Mg₂Zr₃O₈ (C2/m, #12), Sb on the Zr site (site 2 of 2), 1 of 6 replaced; rev-vdW-DF2 (remark: doubtful: it includes the strain energy of another functional's geometry); substitution energy 7.0 eV
Sr₃Ag₂Zn₂P₄ (P3̄m1, #164), Sb on the P site (3-fold site), 1 of 12 replaced; vdW-DF2 (remark: doubtful: it includes the strain energy of another functional's geometry); substitution energy 0.7 eV
alpha-WC, Au on the W site, 1 of 18 replaced; DFT (LDA) (remark: doubtful: it includes the strain energy of another functional's geometry); substitution energy 5.7 eV
HfPdTe₄ (P3̄m1, #164), Cl on the Te site (next to 3 Pd), 1 of 16 replaced; DFT (LDA) (remark: doubtful: it includes the strain energy of another functional's geometry); substitution energy -0.5 eV
BeZn₃S₄ (P4̄3m, #215), Cd on the Zn site, 1 of 12 replaced; DFT-PBEsol; substitution energy 0.6 eV
TiV₈Mo₃ (P3m1, #156), Mn on the vanadium site (site 1 of 4), 1 of 24 replaced; DFT-HSE06; substitution energy 1.2 eV
NiAs-type SnCu (P63/mmc), Ag substituting for Cu, 1 in 16; MACE-MPA-0 (machine-learned potential); substitution energy 0.3 eV
Ba₂Nb₅O₉ (P4/mmm, #123), Au on the Nb site (5-fold site), 1 of 10 replaced; DFT-HSE06; substitution energy 4.4 eV
CaWO₄ (I4₁/amd, #141), N on the O site, 1 of 24 replaced; r2SCAN+rVV10 (remark: doubtful: it includes the strain energy of another functional's geometry); substitution energy 5.3 eV
HPbSeBr (C2/m), Te substituting for Br, 1 in 6; DFT-HSE06 (remark: doubtful: it includes the strain energy of another functional's geometry); substitution energy 2.2 eV
CsNaPH (P3m1, #156), Ca on the Na site, 1 of 9 replaced; DFT (LDA) (remark: doubtful: it includes the strain energy of another functional's geometry); substitution energy 0.0 eV
Ti₃NTe (Cmcm, #63), W on the Ti site (site 2 of 2), 1 of 18 replaced; optB88-vdW (remark: doubtful: it includes the strain energy of another functional's geometry); substitution energy 2.2 eV
Cu₃AsS₄ (P4̄3m, #215), Si on the Cu site, 1 of 12 replaced; DFT-PBEsol; substitution energy -0.5 eV
YAl₃C₃ (P6₃/mmc, #194), Ge on the Al site (3-fold site), 1 of 24 replaced; DFT-r2SCAN; substitution energy 2.0 eV
HfZrCS (P6̄m2, #187), N on the C site, 1 of 8 replaced; vdW-DF-cx (remark: doubtful: it includes the strain energy of another functional's geometry); substitution energy -1.7 eV
Hf₄IrPd (P4/mcc, #124), Pt on the Pd site, 1 of 4 replaced; TM (remark: doubtful: it includes the strain energy of another functional's geometry); substitution energy -0.9 eV
AgAsS (Pnma, #62), Bi on the As site, 1 of 8 replaced; DFT-HSE06; substitution energy 0.2 eV
SrFe₂In₃ (Cmcm, #63), Cu on the Fe site, 1 of 8 replaced; DFT-r2SCAN (remark: not the ground state); substitution energy -0.6 eV
RbZnInAs₂ (C2/m, #12), Cu on the Zn site, 1 of 6 replaced; DFT-PBEsol (remark: doubtful); substitution energy 0.6 eV
Ba₂PtCuZn₆ (R3̄m, #166), Li on the Zn site, 1 of 18 replaced; DFT-r2SCAN; substitution energy 0.1 eV
SrPtIn (P31m, #157), Cd on the In site, 1 of 9 replaced; DFT-r2SCAN; substitution energy 0.3 eV
CsTlTe (P3m1, #156), Hg on the Tl site, 1 of 9 replaced; DFT-PBEsol (remark: doubtful); substitution energy 0.5 eV
LiNbO₂ (R3m, #160), Ti on the Nb site, 1 of 13 replaced; DFT (LDA) (remark: doubtful: it includes the strain energy of another functional's geometry); substitution energy -0.5 eV
HfGe₂ (P3₂12, #153), Zr on the Hf site, 1 of 9 replaced; DFT-r2SCAN; substitution energy -0.3 eV
ordered Mg₀.₅Cd₀.₅SiP₂ (I4̄, #82), Ga on the Cd site, 1 of 4 replaced; WC (remark: doubtful: it includes the strain energy of another functional's geometry); substitution energy 0.5 eV
HgIn₄P₄S (R3m, #160), Cd on the In site (site 2 of 4), 1 of 16 replaced; r2SCAN+D3(BJ)-ATM; substitution energy 1.3 eV
HfZr3C2S2 (P3m1), Br substituting for S (next to 3 Hf and 3 Zr), 1 in 8; DFT-r2SCAN; substitution energy 2.3 eV
ZrNi₂Si₂ (I4/mmm, #139), Cr on the Zr site, 1 of 5 replaced; DFT-PBEsol; substitution energy 3.5 eV
Pt2In3 (P-3m1), Zr substituting for In (6-fold site), 1 in 18; DFT (LDA) (remark: doubtful: it includes the strain energy of another functional's geometry); substitution energy -0.8 eV
PbO₂ (Pnma, #62), Sn on the Pb site, 1 of 8 replaced; DFT-HSE06 (remark: doubtful: it includes the strain energy of another functional's geometry); substitution energy -2.4 eV
Hg₆SSe₅ (P1, #1), Br on the Se site (site 5 of 5), 1 of 10 replaced; r2SCAN+SOC (remark: doubtful: it includes the strain energy of another functional's geometry); substitution energy -0.1 eV
Ti12NiAl3 (P4/mmm), Ge substituting for Al (site 2 of 2), 1 in 6; DFT-PBEsol; substitution energy -0.8 eV